Calculated properties

We ran LDA on the (100) surface of TaWO4 (Pmn21) (4.1 Å film) and found that its work function φ is 3.41 eV.

We ran r2SCAN on the (0 0 1) surface of Ca3Ir2Zn3 (Cmcm) (14.8 Å thin film) and found that its surface energy σ is 0.87 J/m^2.

We ran BLYP on the (10-10) surface of PdAu3Cu2In3 (P-62m) (6.6 Å thin film) and found that its DOS within ~0.2 eV of EF is 0.420 states/eV per atom.

We ran BEEF-vdW on YPt2Al3 (P-3m1) (remark: doubtful) and found that its DOS within ~0.4 eV of EF is 0.392 states/eV per atom.

We ran PBEsol on Nb3Si2 (P4/mbm) and found that its heat of formation is -0.71 eV atom⁻¹.

We ran HSE06 on a neutral B monovacancy in Ga4BP5 (R3m) (40 atoms/cell) and found that its calculated E_gap (HOMO-LUMO) is 0.000 eV and its largest single-site spin moment (m_max) is 0.145 μB.

When β-RbCrCl3 (C2/m) is calculated with LDA (remark: not the ground state), the magnetic moment is 0.80 μ_B/atom.

We ran PBEsol on substitutional N on the O site (site 2 of 2) in inverse trirutile WV2O6 (N doping level: 4.17%) and found that its DOS within ~0.4 eV of EF is 0.542 states/eV per atom, its spin polarisation near the Fermi level is 52.73 %, its total magnetic moment per cell is 14.14 μB and its largest single-site spin moment (m_max) is 1.303 μB.

When substitutional Re on the Lu site in lutetium orthovanadate (C2/c) (1 in every 4 substituted) is calculated with PBEsol (remark: doubtful: two programs disagree under PBEsol), the largest single-site spin moment (m_max) is 1.148 μB.

When the (1 0 1) surface of Mg2Y3 (P4/mmm) (10.9 Å thin film) is calculated with r2SCAN, the mean nearest-neighbor separation is 3.301 Å, the distance between the top and bottom atomic planes of the slab is 10.28 Å and the smallest interatomic separation is 3.239 Å.

We ran optPBE-vdW on Ag9Ga2Sn16 (I4mm) (intermediate pair configuration) and found that its DOS within ~0.4 eV of EF is 0.406 states/eV per atom.

We ran SOGGA on a (110) surface slab of La5AgZn4 (~8 Å thick, outermost Ag replaced by Au) and found that its work function φ is 3.12 eV.

We ran HSE06 on a neutral K monovacancy in KC2N2I (C2/m) (24-atom cell, μi = μi(pure element)) (remark: doubtful: it includes the strain energy of another functional's geometry) and found that its defect formation enthalpy ΔHf is 5.69 eV.

We ran r2SCAN on the (1 0 1) surface of LaY4Al5 (P4/mmm) (10.6 Å thin film) and found that its mean nearest-neighbor separation is 3.065 Å, its distance between the top and bottom atomic planes of the slab is 9.691 Å and its smallest interatomic separation is 2.996 Å.

We ran r2SCAN+SOC on ScAl2Si (P4/mmm) and found that its DOS within ~0.4 eV of EF is 0.376 states/eV per atom.

When CaMg2Cu2 (Cmc21) is calculated with PBEsol, the calculated Eg is 0.00 eV.

When neutral antisite Pd on the In sublattice (14-fold site) in CaPd6In6 (C2/m) (26 atoms/cell) is calculated with HSEsol, the DOS within ~0.4 eV of EF is 0.377 states/eV per atom.

We ran OFR2 on Hf substituting for Nb in A15 Nb3Sn (Pm-3n) (1 in 24) and found that its DOS within ~0.4 eV of EF is 1.155 states/eV per atom.

We ran r2SCAN+D3(BJ)-ATM on the (110) surface of thortveitite-type Sc2Ge2O7 (C2/m) (10.3 Å film) (remark: doubtful: it includes the strain energy of another functional's geometry) and found that its surface energy σ is 1.09 J/m^2.

We ran r2SCAN on substitutional N on the B site in α-molybdenum diboride (P6/mmm) (N doping level: 12.5%) and found that its DOS within ~0.4 eV of EF is 0.320 states/eV per atom.

We ran PET-OMat-S (machine-learned potential) on a neutral Pt vacancy (site 1 of 2) in Ba2Pt6SnGe (C2/m) (30-atom cell, from the pure elements) and found that its defect formation enthalpy ΔHf is 0.58 eV.

We ran BEEF-vdW on BiInF6 (R-3) (remark: doubtful: it includes the strain energy of another functional's geometry) and found that its heat of formation is -2.57 eV atom⁻¹.

When NiCu3Ag3Zn (Amm2) is calculated with MACE-MPA-0 (machine-learned potential), the heat of formation is 0.09 eV atom⁻¹.

When Si substituting for As in LiSeAsS (Cm) (1 in 8) is calculated with PET-MAD-S 1.6 (machine-learned potential) (remark: doubtful: the cell's symmetry or starting geometry may have kept it from a lower structure), the substitution energy is -0.37 eV.

We ran HSEsol on Pb2CdSTe2 (P-3m1) and found that its calculated lowest direct bandgap is 1.163 eV.

When the (0 1 0) surface of CaLaAgTe3 (P21/m) (10.8 Å thin film) is calculated with TASK, the calculated Eg is 1.56 eV.

We ran PBEsol on Ba6ZrO8 (Fm-3m) and found that its GH is 41.94 GPa, its E_VRH is 107.4 GPa, its single-crystal elastic constant C11 is 141.1 GPa, its single-crystal elastic constant C12 is 51.83 GPa, its single-crystal elastic constant C44 is 40.22 GPa and its Poisson's ratio νH in the Hill approximation is 0.281.

We ran PBEsol on the (001) surface of La4YSe5 (I4/m) (6.0 Å film) and found that its DOS within ~0.2 eV of EF is 0.473 states/eV per atom.

When the (0 1 0) surface of HfSn2GeO8 (Cmmm) (10.0 Å thin film) is calculated with HISS+SOC, the calculated Eg is 4.02 eV.

When the (100) surface of BaIn2Te4 (I422) (8.5 Å film) is calculated with HISS, the ionization potential (IP) is 6.28 eV.

When HfTi2Al2 (P4/mbm) is calculated with PBEsol, the bulk modulus B0 is 121 GPa.

We ran PBEsol on the (1 1 0) surface of Zr3Fe2Cu (P4/mmm) (6.6 Å thin film) and found that its work function φ is 4.05 eV.